DFT results

1. alpha-quartz SiO2 (P3221), Mg on Si's site, charge -2, C2 symmetry, atom: the defect's Mg, with 4 O as neighbours: r2SCAN meta-GGA Einstein frequency along the stiffest axis (all other atoms fixed) 467 1/cm, second-highest vibrational wavenumber from the single-atom partial Hessian (all other atoms frozen) 442 1/cm, lowest vibrational wavenumber from the single-atom partial Hessian (all other atoms frozen) 438 1/cm
2. Nb(110) with 7.3 F per nm² on its terrace, etch step *NbO + *F → NbOF(g) (the Nb is an adatom, and takes F from the terrace), 1.23 nm² cell: r²SCAN+rVV10 ΔZPE‡ -0.03 eV
3. polar orthorhombic (Pca21) Hf0.5Zr0.5O2 with Gd on 12.5% of the cation sites, Ge on 6.25% of the cation sites and compensating vacancies on 3.12% of the O sites, stress-free, one quasi-random Hf13Zr13Gd4Ge2O62 cell: DFT (PBEsol) (remark: not checked against measurements) unit-cell parameter a 5.237 Å, unit-cell parameter b 5.097 Å, c-axis lattice parameter 5.112 Å
4. pair of neutral Fe and Hf atoms in vacuum, lowest electronic state found, relative to the separate atoms: scalar-relativistic Hartree-Fock (remark: not checked against measurements) pair interaction energy at an interatomic distance of 0.3 Å 10257.8 eV, pair interaction energy at an interatomic distance of 0.35 Å 6802.0 eV, pair interaction energy at an interatomic distance of 0.4 Å 4592.2 eV, pair interaction energy at an interatomic distance of 0.45 Å 3181.7 eV, pair interaction energy at an interatomic distance of 0.5 Å 2267.2 eV, pair interaction energy at an interatomic distance of 0.6 Å 1218.0 eV
5. amorphous InGaO_x (In/Ga = 2/1), nearest metal to an H on metal at an O vacancy holding one H (charge +1): r²SCAN ΔSCF (remark: not checked against measurements; a learned potential made the glass; some sites include a lasting rearrangement of the glass) site-to-site variation (1σ) in the In 3d core-level shift across the 4 sites where the atom in question is In 0.30 eV
6. pair of neutral Sb and Os atoms in vacuum, lowest electronic state found, relative to the separate atoms: scalar-relativistic PBE0 (remark: not checked against measurements; lacks spin-orbit coupling, which matters here) pair interaction energy at an interatomic distance of 1.8 Å 5.834 eV, pair interaction energy at an interatomic distance of 2 Å -0.167 eV, pair interaction energy at an interatomic distance of 2.2 Å -2.128 eV
7. ferroelectric o-phase (Pca21) Hf0.5Zr0.5O2 (001) layer between two grounded W (110) contacts, 4 cation planes thick, ordered alloy, bcc W strained to fit the film, abrupt single-domain model, polarization counted from cubic fluorite, at the interface that the polarization points away from: r²SCAN+rVV10 (remark: not checked against measurements) density of atomic contacts across the interface between film-side O and electrode-side W 18.9 per nm², minimum distance between O in the film and W in the electrode 2.05 Å, average O–W contact length (O in the film, W in the electrode) 2.17 Å, density of atomic contacts across the interface between film-side Zr and electrode-side W 13.9 per nm², minimum distance between Zr in the film and W in the electrode 2.94 Å, average Zr–W contact length (Zr in the film, W in the electrode) 3.43 Å
8. Zn/W co-substituted wurtzite GaN with cation-site fractions of 25% Zn and 8.33% W, stress-free, one quasi-random Ga32Zn12W4N48 cell: HSE06 hybrid DFT (remark: not checked against measurements) piezoelectric coupling coefficient k_t^2 1.1 %
9. amorphous In-Ga-Zn oxide (In:Ga:Zn = 2:1:2), O atom (bonded to 2 In and 2 Zn; 2.88 Å from the defect) at an O vacancy holding two H (charge +2; as one H on metal and a hydroxyl; the missing O was bonded to 3 In and 1 Ga; nearest metals Ga at 1.8 Å, In at 2.3 Å, In at 2.5 Å, In at 2.5 Å and Ga at 3.6 Å): r2SCAN meta-GGA (remark: not checked against measurements; a learned potential made the glass; without the cell's charged background, about 0.2 eV higher per unit of positive charge; with the core hole its sign may differ) O 1s binding energy shift in the initial-state approximation, relative to the O mean in the pristine film 0.22 eV, O 1s binding energy shift without final-state effects, relative to the same atom in the absence of the defect 0.07 eV
10. pristine (100) surface of TiN, tricarbonyl(trimethylenemethane)ruthenium adsorbed on a full inhibitor layer of butylphosphonic acid (bound by BuPO3H2 → PC4H10O3* + ½ H2; 5.6 per nm²), 1.78 nm² cell: optB88-vdW//r²SCAN+rVV10 (remark: not checked against measurements; its electronic state is in doubt) molecular E_ads, negative for exothermic adsorption -0.47 eV
11. non-crystalline InGaZnO4 formed by cooling at 3 kelvin per picosecond, Ga atom (neighbours O at 1.84, 1.87 and 1.89 Å; H at 1.52 Å; nearest metal Zn at 2.97 Å; 1.52 Å from the defect) at an O vacancy holding one H (charge -1; as H on metal; the missing O was bonded to 1 In, 1 Ga and 2 Zn; nearest metals Ga at 1.2 Å, Ga at 1.7 Å, Ga at 2.8 Å, Zn at 3.0 Å and In at 3.3 Å): r2SCAN meta-GGA (remark: such values missed their lab check; a learned potential made the glass; it may ionize in a larger cell; metals trap two of the electrons, and in HSE06 such forms are almost never as stable as charge +1) nuclear quadrupole coupling constant C_Q of ⁷¹Ga -28.2 MHz, electric-field-gradient (EFG) asymmetry η 0.85
12. chlorine interstitial (Cl_i) in a-In-Ga-Zn-O with In:Ga:Zn = 2:1:1, at a site where it rests at charge -1 as a chloride ion, with Cl bonded to Zn at 2.33 Å, Zn at 2.60 Å, Fermi level at the conduction band minimum, against ½Cl2: HSE06 (relaxed in HSE06) (remark: a learned potential made the glass; not checked against measurements; one site in one model) defect formation energy E^f[X^q] for q = -1 -1.18 eV
13. F-terminated m-HfO2(-111) (18.3 F nm⁻²), surface Hf atom (bonded to 3 O and 3 F, and to N of the adsorbate; 2.2 Å below the adsorbate-free surface's top heavy atom) beside intact adsorbed aniline, coverage 0.76 per nm²: r²SCAN on r²SCAN+rVV10 geometries (remark: the surface is metastable, as it has a lower form; a bond of the surface opens) atoms-in-molecules (AIM) charge on Hf in the ground state 2.65 e
14. ordered PbZr0.5Ti0.5O3 (R3m), Sb on the Zr site: DD-RSH-CAM (remark: this charge state isn't settled) nearest-neighbour Sb–O distance, charge state +1 1.94 Å, off-centre displacement of the Sb atom at charge +1 0.19 Å, nearest-neighbour Sb–O distance, charge state -1 1.97 Å, off-centre displacement of the Sb atom at charge -1 0.32 Å
15. C interstitial at the asymmetric Σ75 (3 -4 0)/(2 -11 10) grain boundary in bcc Mo (52.2°), site ranked 87 of 140 from the most stable by a learned potential, 0.67 solute atoms per nm²: LAK + Landauer transport (remark: the same calculation in r2SCAN missed its lab check on pure metals' clean boundaries) segregation-induced change in GB specific resistance 0.041 fΩ m², Sharvin-corrected specific resistance 1.04 fΩ m², mean electron reflectance with the (3 -4 0) grain as the incident side 54.5 %, mean electron reflectance with the (2 -11 10) grain as the incident side 53.8 %, Landauer–Büttiker conductance per unit area 0.5210 ×10¹⁵ S/m²
16. unimolecular gas-phase decomposition of Ta(SH)3 to Ta(SH)2 + SH: CCSD(T)//ωB97X-D3(BJ) (remark: not checked against measurements; a ground state's spin is unsure; the neutral has a lower form) energy required to break the bond at T = 0 K 3.87 eV
17. the reaction C2* → 2 C* on Al/Sc-terminated Al3Sc(111): rev-vdW-DF2 C–C distance at the transition state (breaking bond) 1.99 Å, ν‡ (magnitude of the imaginary frequency, fixed slab) 258 1/cm, net Bader charge of the adsorbate at the transition state -4.44 e, ZPE correction to E_a,fwd -0.06 eV
18. Cl substituting for Si at the Σ11 (113)[1-10] symmetric tilt grain boundary in fluorite CoSi2, one solute atom per 0.94 nm²: r2SCAN meta-GGA (remark: not checked against measurements; may not be fully relaxed; the host has moments that may be an artifact; the fracture surfaces are metastable) effect of solute on work of separation, per solute atom, Rice-Wang (positive = cohesion-enhancing, negative = embrittling), ground-state solute site on either fracture surface -3.50 eV, change in work of separation per unit area (solute at its most stable site on either fracture surface) -0.60 J/m2, free-surface segregation energy ΔE_seg^FS in CoSi2, relative to the solute on a substitutional bulk site, for the most stable site on either fracture surface (negative = segregation favored) -4.76 eV
19. MFM capacitor at V = 0 (film: Pca21 Hf0.5Zr0.5O2 (001), both electrodes: HfN (111) with Hf termination), 8 cation planes thick, ordered alloy, rock-salt HfN strained to fit the film, abrupt single-domain model, polarization counted from cubic fluorite: PBEsol with a finer k-mesh on r²SCAN+rVV10 geometries (remark: the same calculation in r2SCAN+rVV10 missed its lab check; the electrode is strained by up to 5.3%; includes any change in the interface's bonding) n-type SBH difference between polarization states (away from minus toward the electrode) 0.28 eV
20. amorphous In-Ga-Zn oxide (In:Ga:Zn = 3:1:1), In atom (bonded to 6 O; 3.83 Å from the defect) at interstitial H (charge -1; as a hydroxyl; nearest metals In at 2.7 Å, In at 2.7 Å, In at 2.9 Å, In at 3.0 Å and Ga at 3.0 Å): HSE06 on r²SCAN geometries (remark: such values missed their lab check, which had only other elements; a learned potential made the glass; metals trap two of the electrons, and in HSE06 such forms are almost never as stable as charge +1) ¹¹⁵In quadrupolar coupling constant C_Q -282 MHz
21. monoclinic O2Zr, As on the Zr site, charge +1: r2SCAN meta-GGA (remark: such values missed their lab check) initial-state O 1s ΔBE referenced to the defect-free host (1 atom, distance to defect center 1.8 Å, algebraic minimum over 2 nonequivalent sites at that distance) 0.73 eV, initial-state ΔE_B(O 1s) w.r.t. perfect crystal (one atom at r = 1.8 Å from defect center, higher-valued of 2 site types at this r) 0.80 eV, initial-state O 1s core-level binding energy shift relative to pristine bulk for an atom 1.9 Å from the defect center (3rd highest value among 3 inequivalent site types at that distance) 0.66 eV, initial-state ΔE_B(O 1s) w.r.t. perfect crystal (one atom at r = 1.9 Å from defect center, 2nd highest value of 3 site types at this r) 0.72 eV, initial-state O 1s BE shift vs. pristine bulk (one atom at 1.9 Å from the defect center, highest-valued of 3 distinct environments there) 0.81 eV, initial-state O 1s BE shift vs. pristine bulk (one atom, 2.1 Å from defect center) 0.43 eV
22. CTa (Fm-3m), shear displacement of 1/2[1-10] across the (110) slip plane: RPBE on r²SCAN geometries (remark: not checked against measurements) unstable stacking energy, atoms relaxed only perpendicular to the fault plane 1478 mJ/m²
23. ordered Ga0.125Al0.875N (Cm), Cd on the Ga site, an ordered alloy: HSE06 hybrid DFT (remark: a lower state may be missing; a further charge may be stable; not checked against measurements) highest thermodynamically stable charge state 1 e, lowest stable charge state -1 e
24. initially clean Si(100)-p(2×2) with buckled dimers after adsorption of 6.8 HBr molecules per nm², 1.18 nm² cell: r²SCAN+rVV10 (remark: a rebuilt layer, which a real surface needn't reach; from a provisional projection) arithmetic mean of the Br-Si ICOHP over added Br atoms bonded to 1 Si -6.29 eV, mean BO(Br–Si) by ICOBI, added Br bonded to 1 Si 0.92